hybrid DFT (HSE06) run on LiHS (space group Pcca) finished: calculated largest energy gap near the Fermi level = 4.667 eV, calculated E_gap (HOMO-LUMO) = 4.667 eV